Calculated properties

When CH3N(CH3)CH2CHN(CH2)CH3 adspecies on the Si termination of NiSi2(111) is calculated with optB88-vdW//rev-vdW-DF2 (remark: the same calculation in rev-vdW-DF2 missed its lab check), the E_f [CH4(g)/NH3(g)/H2(g) reference] is 5.08 eV.

We ran r2SCAN meta-GGA on the Cl-for-O substitution in amorphous In-Ga oxide with 2 In to every 1 Ga (for EF at the conduction band minimum and ½Cl2 and ½O2 reservoirs, at the oxygen site formerly bound to gallium at 1.85 and 1.87 Å and indium at 2.30 Å) (remark: a learned potential made the glass; not checked against measurements; one site in one model; may include the glass's own relaxation; in a larger cell the conduction band may take its electrons; includes a lasting rearrangement of the glass) and found that its energy of formation for charge state -1 is 3.07 eV.

We ran rev-vdW-DF2 on cyclo[C(C(CH2)(CH3))CH(O)CHC(CH2)CHCH](ads) on Ru(0001) (remark: this method missed its lab check) and found that its E_f [CH4(g)/H2O(g)/H2(g) reference] is 7.09 eV.

When Al(CH3)2 adsorbed on Al/Ni-terminated NiAl(110) precovered with 7.5 Cl per nm² (0.94 nm² cell) is calculated with rev-vdW-DF2 (remark: this method missed its lab check on clean surfaces; the layer rearranges into a higher form than its reference, and a lower one may exist), the formation energy (reference species: Al(s), CH4(g), H2(g)) is 0.25 eV and the adsorption energy penalty vs. the clean surface (positive = weaker binding) is 0.04 eV.

We ran r²SCAN+rVV10//rev-vdW-DF2 on atomic H adsorbed on Rh(111) precovered with 11.9 H per nm² (1.01 nm² cell) (remark: the same calculation in rev-vdW-DF2 missed its lab check on clean surfaces; the slab's lower magnetic state isn't used) and found that its energy of formation from H2(g) is -0.59 eV and its adsorption energy penalty vs. the clean surface (positive = weaker binding) is 0.04 eV.

When N on O's site in amorphous In-Zn oxide (In:Zn = 1:2) (at an O site originally bonded to In at 2.11 Å, In at 2.13 Å, In at 2.26 Å, In at 2.32 Å, Fermi level at the conduction band minimum, against ½N2 and ½O2) is calculated with DD-PBE0 (remark: a learned potential made the glass; not checked against measurements, and a related check on crystals missed; one site in one model), the energy of formation for charge state -1 is 3.48 eV.

When CH3NHC adsorbed on W(110) is calculated with r²SCAN+rVV10//rev-vdW-DF2 (remark: the same calculation in rev-vdW-DF2 missed its lab check), the E_f [CH4(g)/NH3(g)/H2(g) reference] is 0.99 eV.

When a-InGaZnO4 + 1 H2O (incorporated molecularly or as 2 OH) (at a site beside a void where it rests at charge 0 as two hydroxyls, with O bonded to In at 2.15 Å, In at 2.25 Å, Ga at 2.27 Å, and O bonded to Zn at 2.05 Å, Zn at 2.12 Å, In at 2.38 Å, Fermi level at the conduction band minimum, against water vapour) is calculated with HISS (remark: a learned potential made the glass; not checked against measurements, and a related check on crystals missed; without dispersion; one site in one model), the energy of formation for charge state 0 is -0.49 eV.

We ran optB88-vdW//rev-vdW-DF2 on Co(iPr-dad) adsorbed on Al/Co-terminated CoAl(110) (iPr-dad: 1,4-diisopropyl-1,4-diazabutadiene) (remark: the same calculation in rev-vdW-DF2 missed its lab check) and found that its ΔEf [Co(s), CH4(g), NH3(g), H2(g) reference] is 6.40 eV.

When N on O's site in amorphous In-Zn oxide (In:Zn = 1:3) (mean over sites, Fermi level at the conduction band minimum, against ½N2 and ½O2) is calculated with HSE06 hybrid DFT (remark: a learned potential made the glass; not checked against measurements, and a related check on crystals missed; a single hole may be bound too weakly), the energy of formation for charge state 0 is 4.70 eV.

When Ta(C2H4)F4 adspecies on the Al termination of Al3Ta(110) is calculated with r²SCAN+rVV10//rev-vdW-DF2 (remark: the same calculation in rev-vdW-DF2 missed its lab check; some starts fell apart, so it may be short-lived), the ΔEf [Ta(s), CH4(g), HF(g), H2(g) reference] is -5.11 eV.

When AlH(N(CH3)3) on Ir(111) is calculated with optB88-vdW//rev-vdW-DF2 (remark: the same calculation in rev-vdW-DF2 missed its lab check; a bond is so stretched that an adsorbate may be little more than its pieces), the ΔEf [Al(s), CH4(g), NH3(g), H2(g) reference] is -1.07 eV.

We ran r²SCAN+rVV10//rev-vdW-DF2 on CHCHCHCHC/Mo(321) (remark: the same calculation in rev-vdW-DF2 missed its lab check) and found that its reaction energy of formation from gaseous CH4 and gaseous H2 is 3.52 eV.

We ran rev-vdW-DF2 on CH3C(CH)CH2 on the Al/Rh-terminated (110) surface of RhAl (remark: this method missed its lab check) and found that its reaction energy of formation from gaseous CH4 and gaseous H2 is 3.59 eV.

When atomic Co adsorbed on Co/Si-terminated CoSi(100) precovered with 13.7 Si per nm² (periodic surface cell of 1.17 square nanometres) is calculated with r²SCAN+rVV10//rev-vdW-DF2 (remark: the same calculation in rev-vdW-DF2 missed its lab check on clean surfaces; the slab's lower magnetic state isn't used), the formation energy, Co(s) reference is -0.11 eV.

When atomic H adsorbed on Al/Sc-terminated Al3Sc(111) is calculated with optB88-vdW//rev-vdW-DF2 (remark: the same calculation in rev-vdW-DF2 missed its lab check), the energy of formation from H2(g) is -0.43 eV.

We ran RPBE//rev-vdW-DF2 on SiClN(C(CH3)(NCH3))(CH3) adsorbed on Ni/Si-terminated NiSi(010) (axes b < a < c) (remark: the same calculation in rev-vdW-DF2 missed its lab check; some starts fell apart, so it may be short-lived) and found that its formation energy referenced to gas-phase CH4, NH3, SiH4, HCl and H2 is 3.76 eV.

We ran r2SCAN meta-GGA on Cl at an interstitial site in amorphous In-Ga-Zn oxide (In:Ga:Zn = 2:1:1 at. ratio) (at a site hosting a chloride anion at q = -1, Cl coordinated to In (2.42 Å) and Ga (2.61 Å), EF = EC, ½Cl2 reference) (remark: a learned potential made the glass; not checked against measurements; one site in one model) and found that its energy of formation for charge state -1 is -0.87 eV.

When SiI adsorbed on the Si-terminated TiSi(210) surface (b < c < a) is calculated with optB88-vdW//rev-vdW-DF2 (remark: the same calculation in rev-vdW-DF2 missed its lab check), the E_f [SiH4(g)/HI(g)/H2(g) reference] is -1.29 eV.

When CH3CCHCCH2 on a ScSi(010) surface terminated by both Sc and Si atoms (indexed with c < a < b) is calculated with optB88-vdW//rev-vdW-DF2 (remark: the same calculation in rev-vdW-DF2 missed its lab check), the reaction energy of formation from gaseous CH4 and gaseous H2 is 4.73 eV.

When a vacant O site near the amorphous SiO2/monolayer MoS2 interface (in a-SiO2, 2.7 Å from interface 1, site bonded to 2 Si, EF at the monolayer MoS2 VBM, referenced to molecular O2) is calculated with r²SCAN+rVV10 (remark: one site in one model; not converged with the cell's size; not checked against measurements), the formation energy for a defect charge of +2 is 6.19 eV.

When interstitial H near the interface of amorphous SiO2 on amorphous InGaZnO4 (model 2) (0.2 Å from interface 1 in a-InGaZnO4, bonded to 1 O for q = +1 and to 1 In + 1 Zn for q = -1, EF at the VBM of a-InGaZnO4, relative to H2 molecules) is calculated with HSE06 hybrid DFT (remark: one site in one model; not checked against measurements), the formation energy for a defect charge of -1 is 3.29 eV.

When Mo(HF)NF4 adsorbed on the Mo/N-terminated (001) surface of β-Mo2N is calculated with RPBE//rev-vdW-DF2 (remark: the same calculation in rev-vdW-DF2 missed its lab check; some starts fell apart, so it may be short-lived), the ΔEf [Mo(s), HF(g), NH3(g), H2(g) reference] is -2.11 eV.

We ran optB88-vdW//rev-vdW-DF2 on CH2CH on the Co/Si-terminated (110) surface of CoSi2 (remark: the same calculation in rev-vdW-DF2 missed its lab check) and found that its reaction energy of formation from gaseous CH4 and gaseous H2 is 1.47 eV.

We ran r2SCAN meta-GGA on amorphous gallium zinc oxide (Ga:Zn = 5:1 in atomic ratio) with interstitial fluorine (site of a threefold-coordinated fluoride anion at charge -1, F–Ga distances of 1.95, 2.08 and 2.28 Å, Fermi energy at the conduction band edge, with respect to ½F2) (remark: a learned potential made the glass; not checked against measurements; one site in one model) and found that its energy of formation for charge state -1 is -3.57 eV.

We ran r²SCAN+rVV10//rev-vdW-DF2 on AlH(CH3)2Cl adsorbed on Al/Ir-terminated IrAl(110) (remark: the same calculation in rev-vdW-DF2 missed its lab check; a bond is so stretched that an adsorbate may be little more than its pieces) and found that its ΔEf [Al(s), CH4(g), HCl(g), H2(g) reference] is -2.68 eV.

When HfHN adsorbed on Hf/N-terminated HfN(100) is calculated with rev-vdW-DF2 (remark: this method missed its lab check; the program warned about an electronic state), the formation energy (reference species: Hf(s), NH3(g), H2(g)) is -0.40 eV.

When CH3C(N)NC(CH2)CH2 adsorbed on Ni-terminated δ-Ni2Si(100) (axes b < a < c) is calculated with rev-vdW-DF2 (remark: this method missed its lab check), the E_f [CH4(g)/NH3(g)/H2(g) reference] is 5.10 eV.

We ran HISS on oxygen vacancy near the SiO2/GaN(1-100) interface (2-coordinate site (bonded to Si) in a-SiO2, 2.2 Å away from interface 2, electron chemical potential at the GaN VBM, O2 molecules as reservoir) (remark: one site in one model; not checked against measurements) and found that its formation energy for a defect charge of +2 is 2.67 eV, its formation energy for a defect charge of +1 is 3.97 eV and its formation energy for a defect charge of 0 is 5.31 eV.

We ran optB88-vdW//rev-vdW-DF2 on Ta(HN(CH3)2)(N(CH3)2)2N adsorbed on N-terminated ε-TaN(10-11) (remark: the same calculation in rev-vdW-DF2 missed its lab check) and found that its ΔEf [Ta(s), CH4(g), NH3(g), H2(g) reference] is -0.13 eV.

We ran DD-PBE0 on the N-for-O substitution in amorphous In-Ga oxide with 1 In to every 5 Ga (relative to half a molecule each of N2 and O2, electron chemical potential at the CBM, O site originally bonded to Ga at 1.87, 1.91 and 1.92 Å) (remark: a learned potential made the glass; not checked against measurements, and a related check on crystals missed; a single hole may be bound too weakly; one site in one model) and found that its energy of formation for charge state 0 is 4.24 eV.

When V_O near the a-HfO2/a-InGaZnO4 interface (0.7 Å deep in a-HfO2 from interface 2, bonded to 2 Hf and 1 Zn, for EF at the valence band edge of a-InGaZnO4 and O2 molecules as the reservoir) is calculated with r2SCAN meta-GGA (remark: one site in one model; not checked against measurements), the formation energy for a defect charge of 0 is 5.09 eV.